Simulation summary

Ga<sub>2</sub>O<sub>3</sub> in the amorphous phase, O atom (neighbours Ga at 1.81 Å (which has 4 O), Ga at 1.92 Å (5 O), Ga at 2.09 Å (4 O); 2.53 Å from the defect) at an O vacancy with one H 3.0 Å away (charge -1; as H on metal; the missing O was bonded to 3 Ga; the metals nearest to the vacant site are Ga at 1.0 Å, Ga at 1.8 Å, Ga at 2.5 Å, Ga at 3.0 Å and Ga at 3.2 Å); LAK ΔSCF on r2SCAN geometries (remark: not checked against measurements; a learned potential made the glass; metals trap two of the electrons; includes a lasting rearrangement of the glass; without the cell's charged background, about 0.2 eV higher per unit of positive charge); O 1s XPS binding energy shift vs. the mean over O atoms in the defect-free film: -1.17 eV
a-InGaZnO (In:Ga:Zn = 2:1:3), O atom (neighbours Zn at 1.92 Å (which has 4 O), Zn at 2.02 Å (4 O), In at 2.16 Å (5 O), Zn at 2.16 Å (4 O); 2.25 Å from the defect) at an O vacancy (charge 0; the missing O was bonded to 3 In and 1 Zn; nearest metals In at 1.9 Å, Zn at 2.3 Å, In at 2.4 Å, In at 2.5 Å and Zn at 2.8 Å); LAK ΔSCF on r2SCAN geometries (remark: not checked against measurements; a learned potential made the glass; it may ionize in a larger cell); O 1s XPS binding energy shift vs. the mean over O atoms in the defect-free film: -0.44 eV
a-InGaZnO (In:Ga:Zn = 5:1:6), O atom (neighbours Zn at 1.93 Å (which has 4 O), In at 2.13 Å (6 O), In at 2.20 Å (5 O); 2.59 Å from the defect) at interstitial H (charge -1; as H on metal; nearest metals In at 1.9 Å, In at 2.1 Å, Zn at 2.7 Å, Zn at 2.9 Å and In at 3.1 Å); HSE06 ΔSCF on r2SCAN geometries (remark: not checked against measurements; a learned potential made the glass; usually not the lowest form at this charge; without the cell's charged background, about 0.2 eV higher per unit of positive charge); O 1s XPS binding energy shift vs. the mean over O atoms in the defect-free film: -0.95 eV
trimethylsilylated α-cristobalite SiO<sub>2</sub>(101) (2.4 OSiMe3/nm², 2.4 OH/nm²), O atom (in a molecule with no bond to the surface; bonded to C; accepting 2 H bonds from O) of intact adsorbed 2,2,6,6-tetramethyl-3,5-heptanedione (enol), surface concentration Γ = 0.61 nm⁻²; r2SCAN ΔSCF on r2SCAN+rVV10 geometries (remark: not checked against measurements; one of several forms of this termination); core-level O 1s binding-energy shift (relative to O bonded to C in gaseous Hthd): 0.02 eV; initial-state part of the O 1s shift (relative to O bonded to C in gaseous Hthd): 0.82 eV; final-state (screening) part of the O 1s shift (relative to O bonded to C in gaseous Hthd): -0.80 eV